Computed values

HSE06 gives the AgAlCdTe3 (010) surface (Cm, #8) (t_film = 8.9 Å) a surface energy of 0.23 J/m².
HSE06 predicts that the Co7Fe (11-20) surface (P-6m2, #187) (t_film = 6.1 Å) (remark: doubtful: it includes the strain energy of another functional's geometry) has a surface energy of 1.42 J/m².
LDA predicts that the AgPd2Sb (110) surface (Fm-3m, #225) (t_film = 4.6 Å) (remark: doubtful: it includes the strain energy of another functional's geometry) has a surface energy of 1.07 J/m².
HISS+SOC gives the PbS2Sn (010) surface (C2/m, #12) (t_film = 12.3 Å) (remark: doubtful: it includes the strain energy of another functional's geometry) a surface energy of 0.05 J/m².
HSE06 predicts that the NbPRu (001) surface (Pnma, #62) (t_film = 7.1 Å) (remark: doubtful: it includes the strain energy of another functional's geometry) has a surface energy of 2.96 J/m².
HISS predicts that the Br6KNaTe (11-20) surface (P312, #149) (t_film = 11.0 Å) (remark: doubtful: it includes the strain energy of another functional's geometry) has a surface energy of 0.21 J/m².
rev-vdW-DF2 gives the In5SrY4 (101) surface (P4/mmm, #123) (t_film = 11.1 Å) (remark: doubtful: it includes the strain energy of another functional's geometry) a surface energy of 1.16 J/m².
WC gives the body-centered cubic strontium (111) surface (t_film = 10.8 Å) a surface energy of 0.71 J/m².
r2SCAN predicts that the (100) surface of SrGaN (P4/nmm) (7.5 Å film) has a surface energy of 0.94 J/m².
LDA gives the Ag6Cu (11-20) surface (R-3, #148) (t_film = 3.7 Å) (remark: doubtful: it includes the strain energy of another functional's geometry) a surface energy of 1.60 J/m².
optB86b-vdW predicts that the tetragonal iron disilicide (110) surface (t_film = 7.6 Å) (remark: doubtful: it includes the strain energy of another functional's geometry) has a surface energy of 2.03 J/m².
PET-OMat-S (machine-learned potential) predicts that the Al2PrSi2 (10-11) surface (P-3m1, #164) (t_film = 12.7 Å) has a surface energy of 0.76 J/m².
r2SCAN+SOC predicts that the (11-20) surface of La2Pd2SiAs (P-6m2) (10.7 Å film) (remark: doubtful: it includes the strain energy of another functional's geometry) has a surface energy of 1.30 J/m².
PBEsol predicts that the CoCu4 (10-11) surface (R-3m, #166) (t_film = 8.6 Å) has a surface energy of 2.08 J/m².
r2SCAN gives the Bi2LaSb2 (001) surface (Cmcm, #63) (t_film = 9.5 Å) (remark: doubtful: it includes the strain energy of another functional's geometry) a surface energy of 0.25 J/m².
LDA predicts that the (110) surface of Zr2PdGa (P4/mmm) (10.7 Å film) (remark: doubtful: it includes the strain energy of another functional's geometry) has a surface energy of 1.82 J/m².
HSE06 predicts that the (010) surface of TiGeN2O (Cc) (12.0 Å film) has a surface energy of 1.47 J/m².
r2SCAN gives the Co2YZn (11-20) surface (R3m, #160) (t_film = 6.0 Å) (remark: doubtful: it includes the strain energy of another functional's geometry) a surface energy of 1.74 J/m².
PET-OMAD-S (machine-learned potential) predicts that the CuIr2Sc3 (110) surface (P4/mmm, #123) (t_film = 6.7 Å) has a surface energy of 1.63 J/m².
HSE06 predicts that the Pb2Pd (100) surface (I4/mcm, #140) (t_film = 10.3 Å) (remark: doubtful: it includes the strain energy of another functional's geometry) has a surface energy of 0.55 J/m².
PBEsol gives the BaIn2Y (110) surface (P4/mmm, #123) (t_film = 11.0 Å) a surface energy of 0.68 J/m².
MS-PBEl gives the AsBa3 (11-20) surface (R-3m, #166) (t_film = 4.6 Å) (remark: doubtful: it includes the strain energy of another functional's geometry) a surface energy of 0.36 J/m².
HSE03 gives the (111) surface of Ti3In (Pm-3m) (4.7 Å film) (remark: doubtful: it includes the strain energy of another functional's geometry) a surface energy of 1.76 J/m².
PBEsol predicts that the SiV5 (010) surface (Cmmm, #65) (t_film = 12.2 Å) has a surface energy of 3.17 J/m².